First-principles data

We ran HSE06 on V_As close to the interface of Al2O3 and As-terminated In0.5Ga0.5As(001) (6.8 Å deep in In0.5Ga0.5As, measured from interface 1 (upper As-terminated (001) face of In0.5Ga0.5As against Al2O3), 2 Ga + 2 In neighbours) (remark: one site in one model; one charge is only metastable; this method missed its lab check; includes rebonding) and found that its vertical level above valence band of In0.5Ga0.5As (charge +2 to +1) is 0.17 eV, its relaxation energy after the vertical transition (charge +2 to +1) is 0.72 eV and its mass-weighted displacement ΔQ between the charge states (+2/+1) is 8.1 amu^½ Å.

When an As vacancy near the interface of pseudomorphic In0.5Ga0.5As on InP(001) (3.7 Å into the In0.5Ga0.5As from interface 1, at a site bonded to 2 Ga + 2 In) is calculated with HSE06 (remark: one site in one model; a metastable level; this method missed its lab check), the vertical level above valence band of In0.5Ga0.5As (charge +3 to +2) is 0.55 eV, the relaxation energy after the vertical transition (charge +3 to +2) is 0.50 eV and the mass-weighted displacement ΔQ between the charge states (+3/+2) is 10.0 amu^½ Å.